First-principles data

Q: What does rSCAN give for AuGaMg2O4 (I-42m) (remark: doubtful: it includes the strain energy of another functional's geometry)?
A: The formation energy from the elements is -1.99 eV per atom.